DFT results

With r²SCAN, we obtain for Hf6Sn2P (P-62m) an electrons per atom (filled shells, P 3p) of 3.6 and a band centre from the Fermi level (filled shells, P 3p) of -4.89 eV.
With r²SCAN, we obtain for Cr₂₃C₆ (chromium carbide) (Fm3̄m) an electrons per atom (filled shells, Cr 3d) of 5.0, a band centre from the Fermi level (filled shells, Cr 3d) of -2.36 eV, an electrons per atom (filled shells, C 2p) of 3.4 and a band centre from the Fermi level (filled shells, C 2p) of -4.90 eV.
Calculations on the Sr-Ga-Al compound SrGa₄Al₂ (Immm) with r²SCAN yield an electrons per atom (filled shells, Ga 4s) of 1.1, a band centre from the Fermi level (filled shells, Ga 4s) of -6.88 eV, an electrons per atom (filled shells, Ga 4p) of 2.4, a band centre from the Fermi level (filled shells, Ga 4p) of -3.25 eV, an electrons per atom (filled shells, Al 3p) of 1.9 and a band centre from the Fermi level (filled shells, Al 3p) of -3.55 eV.
With r²SCAN, we obtain for TiMnCo₂Rh₂Al₂ (P4̄m2) an electrons per atom (filled shells, Ti 3d) of 2.8, a band centre from the Fermi level (filled shells, Ti 3d) of -2.67 eV, an electrons per atom (filled shells, Mn 3d) of 5.6, a band centre from the Fermi level (filled shells, Mn 3d) of -2.54 eV, an electrons per atom (filled shells, Co 3d) of 7.9 and a band centre from the Fermi level (filled shells, Co 3d) of -1.92 eV.
Calculations on ordered V₂W₀.₅Mo₀.₅ (F4̄3m) with r²SCAN yield an electrons per atom (filled shells, V 3d) of 4.0, a band centre from the Fermi level (filled shells, V 3d) of -1.84 eV, an electrons per atom (filled shells, W 5d) of 4.9, a band centre from the Fermi level (filled shells, W 5d) of -2.35 eV, an electrons per atom (filled shells, Mo 4d) of 5.2 and a band centre from the Fermi level (filled shells, Mo 4d) of -2.35 eV.
With r²SCAN, we obtain for cubic YHO (F-43m) an electrons per atom (filled shells, Y 4d) of 1.4, a band centre from the valence band top (filled shells, Y 4d) of -2.44 eV, an electrons per atom (filled shells, O 2p) of 4.9, a band centre from the valence band top (filled shells, O 2p) of -2.21 eV, an electrons per atom (filled shells, H 1s) of 1.3 and a band centre from the valence band top (filled shells, H 1s) of -1.79 eV.
With r2SCAN+rVV10, we obtain for Sc₇GaI₁₂ (scandium gallium iodide) (R3̄) an electrons per atom (filled shells, I 5p) of 5.3 and a band centre from the valence band top (filled shells, I 5p) of -4.35 eV.
Calculations on Ta₄CoP (tantalum cobalt phosphide) (P4/mcc) with r²SCAN yield an electrons per atom (filled shells, Ta 5d) of 4.1, a band centre from the Fermi level (filled shells, Ta 5d) of -2.45 eV, an electrons per atom (filled shells, Co 3d) of 7.8, a band centre from the Fermi level (filled shells, Co 3d) of -2.38 eV, an electrons per atom (filled shells, P 3p) of 3.5 and a band centre from the Fermi level (filled shells, P 3p) of -5.58 eV.
Calculations on Ce(TeO₃)₂ (P2₁/c) with r²SCAN yield an electrons per atom (filled shells, Te 5p) of 1.9, a band centre from the valence band top (filled shells, Te 5p) of -3.92 eV, an electrons per atom (filled shells, O 2p) of 4.9 and a band centre from the valence band top (filled shells, O 2p) of -2.31 eV.
With r²SCAN, we obtain for the Sc-Zr compound ScZr₁₁ (P6/mmm) an electrons per atom (filled shells, Sc 3d) of 1.7, a band centre from the Fermi level (filled shells, Sc 3d) of -0.96 eV, an electrons per atom (filled shells, Zr 4d) of 3.1 and a band centre from the Fermi level (filled shells, Zr 4d) of -1.43 eV.
Calculations on the Sr-In-Al compound Sr₃In₃Al₂ (Cmcm) with r²SCAN yield an electrons per atom (filled shells, In 5s) of 1.3, a band centre from the Fermi level (filled shells, In 5s) of -5.54 eV, an electrons per atom (filled shells, In 5p) of 2.7, a band centre from the Fermi level (filled shells, In 5p) of -1.91 eV, an electrons per atom (filled shells, Al 3p) of 2.5 and a band centre from the Fermi level (filled shells, Al 3p) of -2.34 eV.
With r2SCAN+U, we obtain for Ni2Mn3Ti(PO4)6 (P1) an electrons per atom (filled shells, Ni 3d) of 8.2, a band centre from the valence band top (filled shells, Ni 3d) of -3.61 eV, an electrons per atom (filled shells, Mn 3d) of 4.8, a band centre from the valence band top (filled shells, Mn 3d) of -4.16 eV, an electrons per atom (filled shells, Ti 3d) of 1.9 and a band centre from the valence band top (filled shells, Ti 3d) of -4.93 eV.
Calculations on Li2BaSbH (Cmcm) with r²SCAN yield an electrons per atom (filled shells, H 1s) of 1.6 and a band centre from the valence band top (filled shells, H 1s) of -3.68 eV.
With r2SCAN+rVV10, we obtain for NH₄Sn(C₂O₄)F (P2₁/c) an electrons per atom (filled shells, N 2p) of 4.2, a band centre from the valence band top (filled shells, N 2p) of -7.70 eV, an electrons per atom (filled shells, H 1s) of 0.5, a band centre from the valence band top (filled shells, H 1s) of -7.91 eV, an electrons per atom (filled shells, Sn 5s) of 1.7 and a band centre from the valence band top (filled shells, Sn 5s) of -3.46 eV.
Calculations on ZnFeF4 (Cmmm) with r2SCAN+U yield an electrons per atom (filled shells, Zn 3d) of 10, a band centre from the valence band top (filled shells, Zn 3d) of -5.64 eV, an electrons per atom (filled shells, Fe 3d) of 6.1, a band centre from the valence band top (filled shells, Fe 3d) of -3.31 eV, an electrons per atom (filled shells, F 2p) of 5.8 and a band centre from the valence band top (filled shells, F 2p) of -5.54 eV.
Calculations on the Ca-Au-Sn compound Ca₃Au₂Sn₂ (C2/m) with r²SCAN yield an electrons per atom (filled shells, Au 5d) of 9.8, a band centre from the Fermi level (filled shells, Au 5d) of -4.54 eV, an electrons per atom (filled shells, Sn 5s) of 1.7, a band centre from the Fermi level (filled shells, Sn 5s) of -7.12 eV, an electrons per atom (filled shells, Sn 5p) of 3.7 and a band centre from the Fermi level (filled shells, Sn 5p) of -1.84 eV.
Calculations on PdAuBi6 (R-3) with r2SCAN+rVV10 yield an electrons per atom (filled shells, Bi 6p) of 3.1 and a band centre from the Fermi level (filled shells, Bi 6p) of -2.87 eV.
Calculations on the Sc-Ni-Al compound Sc₃Ni₈Al (R3m) with r²SCAN yield an electrons per atom (filled shells, Sc 3d) of 2.0, a band centre from the Fermi level (filled shells, Sc 3d) of -2.46 eV, an electrons per atom (filled shells, Ni 3d) of 8.9, a band centre from the Fermi level (filled shells, Ni 3d) of -2.11 eV, an electrons per atom (filled shells, Al 3p) of 2.5 and a band centre from the Fermi level (filled shells, Al 3p) of -3.81 eV.
With r²SCAN, we obtain for Ba₃ZnTiWO₉ (P6₃mc) an electrons per atom (filled shells, W 5d) of 3.1, a band centre from the valence band top (filled shells, W 5d) of -4.24 eV, an electrons per atom (filled shells, O 2p) of 5.1 and a band centre from the valence band top (filled shells, O 2p) of -2.00 eV.
With r²SCAN, we obtain for V5Pd (Cmmm) an electrons per atom (filled shells, V 3d) of 4.0, a band centre from the Fermi level (filled shells, V 3d) of -1.59 eV, an electrons per atom (filled shells, Pd 4d) of 9.1 and a band centre from the Fermi level (filled shells, Pd 4d) of -4.33 eV.
With r²SCAN, we obtain for FeNi4Zn (C2/m) an electrons per atom (filled shells, Fe 3d) of 6.6, a band centre from the Fermi level (filled shells, Fe 3d) of -3.30 eV, an electrons per atom (filled shells, Ni 3d) of 8.9, a band centre from the Fermi level (filled shells, Ni 3d) of -2.01 eV, an electrons per atom (filled shells, Zn 3d) of 10 and a band centre from the Fermi level (filled shells, Zn 3d) of -7.49 eV.
With r²SCAN, we obtain for Ca2Au4GaAl3 (P-4m2) an electrons per atom (filled shells, Au 5d) of 9.6, a band centre from the Fermi level (filled shells, Au 5d) of -5.44 eV, an electrons per atom (filled shells, Ga 4s) of 1.3, a band centre from the Fermi level (filled shells, Ga 4s) of -6.52 eV, an electrons per atom (filled shells, Ga 4p) of 2.6 and a band centre from the Fermi level (filled shells, Ga 4p) of -3.24 eV.
Calculations on BaSrPt10 (Pmmm) with r²SCAN yield an electrons per atom (filled shells, Ba 5p) of 6.0, a band centre from the Fermi level (filled shells, Ba 5p) of -12.54 eV, an electrons per atom (filled shells, Pt 5d) of 9.0 and a band centre from the Fermi level (filled shells, Pt 5d) of -3.06 eV.
Calculations on C₁₄H₉Cl₃N₂ (P1̄) with r2SCAN+rVV10 yield an electrons per atom (filled shells, Cl 3p) of 5.0 and a band centre from the valence band top (filled shells, Cl 3p) of -3.48 eV.